- Pb5C4Ge (R3m): PW91 average DOS within approximately ±0.2 eV of the Fermi level 0.196 states/eV per atom
- B1 SiC: revPBE average DOS within approximately ±0.2 eV of the Fermi level 0.146 states/eV per atom
- cubic ordered Ta0.5Nb0.5 (Pm-3m): r²SCAN average DOS within approximately ±0.2 eV of the Fermi level 1.385 states/eV per atom, ⟨vF⟩ 5.751 10⁵ m/s
- monoclinic intermetallic VNbMo2 (P2/m), on the lattice of TaNbMo2: revPBE average DOS within approximately ±0.2 eV of the Fermi level 0.892 states/eV per atom, ⟨vF⟩ 4.455 10⁵ m/s
- tetragonal lithium lanthanum antimonide LiLaSb2 (P4/nmm): rSCAN (remark: doubtful) average DOS within approximately ±0.2 eV of the Fermi level 0.200 states/eV per atom
- rhombohedral silver iodide Ag2I3 (R-3c): GFN1-xTB (tight binding) average DOS within approximately ±0.2 eV of the Fermi level 1.035 states/eV per atom
- tetragonal palladium bismuth aluminum iodide Pd3Bi2AlI2 (I-4m2): vdW-DF-cx average DOS within approximately ±0.2 eV of the Fermi level 0.385 states/eV per atom
- orthorhombic intermetallic Nb3Al5 (Pmmm): GGA-PBE average DOS within approximately ±0.2 eV of the Fermi level 0.551 states/eV per atom
- hexagonal barium tantalum sulfide BaTaS3 (P63/mmc): r2SCAN+D3(BJ)-ATM average DOS within approximately ±0.2 eV of the Fermi level 0.251 states/eV per atom
- tetragonal intermetallic CoCuAl2 (P4/mmm): GGA-PBE average DOS within approximately ±0.2 eV of the Fermi level 0.361 states/eV per atom, spin polarization P close to the Fermi level 1.92 %, Hill-averaged shear modulus GH 69.18 GPa, aggregate Young's modulus Y (VRH) 178.4 GPa, elastic stiffness c11 202.6 GPa, elastic stiffness c12 103.2 GPa
- Li3Ag (P63/mmc): PBE+D3(BJ) average DOS within approximately ±0.2 eV of the Fermi level 0.343 states/eV per atom, Hill-averaged shear modulus GH 15.83 GPa, aggregate Young's modulus Y (VRH) 40.51 GPa, elastic stiffness c11 50.56 GPa, elastic stiffness c12 23.67 GPa, elastic stiffness c13 15.55 GPa
- zinc-blende BiGa, -3% biaxial strain in the (110) plane, other dimensions held: r²SCAN average DOS within approximately ±0.2 eV of the Fermi level 0.059 states/eV per atom
- Si (Pm-3m): r2SCAN+D4 average DOS within approximately ±0.2 eV of the Fermi level 0.398 states/eV per atom, ⟨vF⟩ 13.80 10⁵ m/s, Hill-averaged shear modulus GH 31.99 GPa, aggregate Young's modulus Y (VRH) 87.30 GPa, elastic stiffness c11 199.5 GPa, elastic stiffness c12 61.06 GPa; vs experiment: Si (Fd-3m): shear modulus = 66.7 GPa (298 K, Voigt-Reuss-Hill average); Si (diamond, Fd-3m): Young's modulus = 169 GPa (298 K, in the (111) plane)
- Cu2ZnCl6 (C2/m): PBE+D3(BJ) average DOS within approximately ±0.2 eV of the Fermi level 0.558 states/eV per atom, spin polarization P close to the Fermi level -96.59 %, largest single-site spin moment (m_max) 0.513 μ_B
- D0a Ni3Ta: r²SCAN average DOS within approximately ±0.2 eV of the Fermi level 0.590 states/eV per atom
- ZrTe (Fm-3m): r²SCAN average DOS within approximately ±0.2 eV of the Fermi level 0.935 states/eV per atom
- orthorhombic intermetallic Ni2AuSn (Cmcm), -1.2% uniaxial strain along [100]: GGA-PBE average DOS within approximately ±0.2 eV of the Fermi level 0.542 states/eV per atom
- α-Hf: GGA-PBEsol average DOS within approximately ±0.2 eV of the Fermi level 0.793 states/eV per atom, ⟨vF⟩ 3.961 10⁵ m/s, direction-averaged Drude plasma frequency 4.246 eV, ab-plane unscreened plasma frequency 4.158 eV, c-axis Drude plasma frequency 4.415 eV, orientationally averaged ρλ figure of merit 13.60 10⁻¹⁶ Ω m²
- Fe4Mn (Fmmm): GGA-PBEsol average DOS within approximately ±0.2 eV of the Fermi level 1.038 states/eV per atom, spin polarization P close to the Fermi level 43.33 %, largest single-site spin moment (m_max) 2.173 μ_B
- orthorhombic cadmium tin oxide CdSn3O4 (Pmm2), at 3 GPa: r2SCAN+D3(BJ) (remark: doubtful) average DOS within approximately ±0.2 eV of the Fermi level 0.080 states/eV per atom
- monoclinic chromium vanadium sulfide CrVS4 (P2/m), -2% biaxial strain in the (001) plane: PBE+D3(BJ) average DOS within approximately ±0.2 eV of the Fermi level 0.553 states/eV per atom, spin polarization P close to the Fermi level -2.45 %, largest single-site spin moment (m_max) 1.755 μ_B, strain energy per atom 6.575 meV/atom, mean in-plane stress σ∥ (positive = tensile) -3.249 GPa
- W4MoN5 (Amm2), +2% uniaxial strain along [010], other dimensions held: GGA-PBE average DOS within approximately ±0.2 eV of the Fermi level 0.549 states/eV per atom, σ (uniaxial, tension positive) 11.77 GPa
- orthorhombic W3TaC2N2 (Pmm2), +1% biaxial strain in the (001) plane: GGA-PBEsol average DOS within approximately ±0.2 eV of the Fermi level 0.217 states/eV per atom, strain energy per atom 5.633 meV/atom, mean in-plane stress σ∥ (positive = tensile) 8.829 GPa
- Zr2CoNiIn (Cmmm): vdW-DF2 average DOS within approximately ±0.2 eV of the Fermi level 0.696 states/eV per atom
- tetragonal barium cerium molybdenum selenide Ba2CeMoSe6 (P4/mmm): GGA-PBEsol average DOS within approximately ±0.2 eV of the Fermi level 0.524 states/eV per atom
- W7Mo (P-4m2), -2% uniaxial strain along [110]: GGA-PBEsol (remark: doubtful) average DOS within approximately ±0.2 eV of the Fermi level 0.411 states/eV per atom
- B2 CoAl (Pm-3m): LDA average DOS within approximately ±0.2 eV of the Fermi level 0.401 states/eV per atom, ⟨vF⟩ 3.383 10⁵ m/s, Hill-averaged shear modulus GH 123.1 GPa, aggregate Young's modulus Y (VRH) 308.7 GPa, elastic stiffness c11 321.7 GPa, elastic stiffness c12 152.6 GPa; vs experiment: Young's modulus = 294 GPa (B2)
- monoclinic ordered Zr0.25Hf0.75Si (Pm): r²SCAN average DOS within approximately ±0.2 eV of the Fermi level 0.219 states/eV per atom
- MgPt3N3F3 (Pm), -3% biaxial strain in the (001) plane: LDA average DOS within approximately ±0.2 eV of the Fermi level 0.310 states/eV per atom, strain energy per atom 25.27 meV/atom, mean in-plane stress σ∥ (positive = tensile) -8.793 GPa
- hexagonal intermetallic IrAg (P-6m2), on the lattice of CoAg: GGA-PBE average DOS within approximately ±0.2 eV of the Fermi level 1.205 states/eV per atom, ⟨vF⟩ 3.176 10⁵ m/s
- orthorhombic intermetallic Co2Cu2Al (Imm2), -1% uniaxial strain along [100]: WC average DOS within approximately ±0.2 eV of the Fermi level 0.662 states/eV per atom, spin polarization P close to the Fermi level -36.52 %, largest single-site spin moment (m_max) 1.485 μ_B
- Rh (Fm-3m): r²SCAN average DOS within approximately ±0.2 eV of the Fermi level 1.205 states/eV per atom, ⟨vF⟩ 6.539 10⁵ m/s